Simulation summary

PdLi₂Si (space group F-43m, cubic) / r2SCAN / bulk modulus K: 90 GPa
Ca4ZnSi7 (space group C2) / r2SCAN / bulk modulus K: 66 GPa
MnMg₂F₆ (space group P4₂/mnm, tetragonal) / r²SCAN+U / bulk modulus K: 102 GPa
RuScGdB₆ (space group Pbam, orthorhombic) / r2SCAN / bulk modulus K: 219 GPa
CaLaY2Te4 (space group P4/mmm) / PBEsol / bulk modulus K: 60 GPa
Al₃MgGeN₅ (space group C222₁, orthorhombic) / r2SCAN / bulk modulus K: 193 GPa
MgLiB₃ (space group R-3m, rhombohedral) / r2SCAN / bulk modulus K: 63 GPa
Mg2PtCu (space group Fm-3m) / r²SCAN+rVV10 / bulk modulus K: 108 GPa
NaGeNbO5 (space group Cc) / r²SCAN+rVV10 / bulk modulus K: 86 GPa
GePS (space group Pnma) / r2SCAN / bulk modulus K: 35 GPa
RhVO4 (space group P43) / r²SCAN+U / bulk modulus K: 154 GPa
TiTl₂O₃ (space group Pnma, orthorhombic) / r²SCAN+U / bulk modulus K: 25 GPa
SnCu₆Sb (space group P-6m2, hexagonal) / r2SCAN / bulk modulus K: 116 GPa
SnNbSc (space group I4/mmm, tetragonal) / r2SCAN / bulk modulus K: 100 GPa
InTaBr3 (space group R-3) / r2SCAN / bulk modulus K: 18 GPa
PO₂ (space group R3m, rhombohedral) / r2SCAN / bulk modulus K: 46 GPa
Ta₂SnIn₂O₆ (space group Cmcm, orthorhombic) / r²SCAN+rVV10 / bulk modulus K: 88 GPa
LiLaMg2 (space group Cmcm) / r2SCAN / bulk modulus K: 32 GPa
TiS₃ (space group P2₁/m, monoclinic) / r²SCAN+rVV10 / bulk modulus K: 44 GPa
Ti₃O (space group R-3c, rhombohedral) / r2SCAN / bulk modulus K: 164 GPa
Al₃Ni₂Mn (space group P-3m1, trigonal) / r2SCAN / bulk modulus K: 142 GPa
HfN (space group P6₃/mmc, hexagonal) / r2SCAN / bulk modulus K: 279 GPa [experimental value: HfN (rock salt, Fm-3m): bulk modulus 306 GPa]
Be₄Pb₂O₇ (space group P6₃mc, hexagonal) / r2SCAN / bulk modulus K: 173 GPa
Rh2MnPb (space group Fm-3m) / r2SCAN / bulk modulus K: 168 GPa